Mg4Sc6HfZr [I4/mmm] by DFT (r2SCAN) => mean atomic volume 23.5 A^3/atom
Pb2MgSnS4 [Pmm2, no. 25], lattice fixed to that of Pb2CdSnS4 by DFT (PBEsol) => reflectivity R(λ = 589 nm) 45.63 %, optical constant n at 589 nm 4.455, imaginary part of the refractive index at 589 nm 1.738, optical constant n at 193 nm 1.304, imaginary part of the refractive index at 193 nm 1.819
Sc2YAlN4 [Cm, no. 8] by r2SCAN+rVV10 (remark: doubtful: it includes the strain energy of another functional's geometry) => ΔE relative to the P4mm configuration -42.10 meV atom⁻¹
K4InBrCl4 [Cm, no. 8], (001) in-plane biaxial strain of +2.4% by DFT (r2SCAN) => maximum distance from In to its first-shell neighbors 3.276 Å, out-of-plane strain normal to (001) -1.737 %